[SevenNet-l3i5 (machine-learned potential)] Ga₂GeO₅ (space group Cmcm): formation enthalpy = -1.7 eV/atom
[LDA] Zn₂Pb₂GeO₈ (space group C2/m), at the lattice parameters of Zn₂Sn₂GeO₈: electron effective mass m* = 0.14 m0
[HSE06] ReVS₂Se₂ (space group P6̄m2): net magnetic moment μ = 0.3 μB per atom
[HSE06] TlFeSe₂ (space group C2/m) (remark: not the ground state; doubtful: it relaxed to a cell whose proportions differ from the given one's by over 8%): mean density of states in a window of roughly ±0.2 eV centred on E_F = 0.160 states/eV per atom
[LDA] Hf8Si (space group I4/mmm): formation enthalpy = -0.1 eV/atom
[PBEsol] RuAg₂O₂F₄ (space group C2/m): formation enthalpy = -1.1 eV/atom
[PBEsol] Ag2MnGaSe4 (space group Aem2): mean density of states in a window of roughly ±0.4 eV centred on E_F = 0.355 states/eV per atom, electron spin polarization in an energy window around E_F = 61.82 %, largest on-site spin moment = 3.896 μB, ΔE vs. I4̄ order = 17.64 meV atom⁻¹
[r2SCAN] IrAg₆ (space group I4/mmm): mean density of states in a window of roughly ±0.2 eV centred on E_F = 0.550 states/eV per atom
[PET-OMat-S (machine-learned potential)] Cu₂ZnSnS₂Se₂ (space group P1): formation enthalpy = -0.4 eV/atom
[HSE06] UNi₄Zn (space group F4̄3m), biaxial ε_∥ = +0.8%, (001) plane: mean density of states in a window of roughly ±0.2 eV centred on E_F = 0.608 states/eV per atom
[r2SCAN+D3(BJ)] C₁₈H₁₀Cl₂O₂Se₂ (space group P1̄): density = 2.105 g/cm³, mean distance to the closest neighbouring atom = 1.275 Å, unit-cell parameter a = 3.877 Å, b-axis length = 8.814 Å, unit cell dimension c = 11.30 Å, Se-site bond length averaged over the 2 nearest neighbours = 1.893 Å
[PBEsol] calcite-type iron(III) borate, -1% [0001] uniaxial strain (remark: doubtful): electron effective mass m* = 1.72 m0
[r2SCAN+SOC] ordered MgZnHf₀.₅Ti₀.₅Ir (space group P4̄m2): mean density of states in a window of roughly ±0.2 eV centred on E_F = 0.614 states/eV per atom
[r2SCAN] Ga₂Al₄P₃As₃ (space group Pm): minimum first-shell distance around Al = 2.366 Å, distance from aluminum to the furthest atom in its first coordination sphere = 2.455 Å
[PBEsol] AuLi₈ (space group I4/mmm): formation enthalpy = -0.2 eV/atom
[LDA] CoAu2CuIn2 (space group P3m1): mean density of states in a window of roughly ±0.2 eV centred on E_F = 0.619 states/eV per atom, largest on-site spin moment = 0.002 μB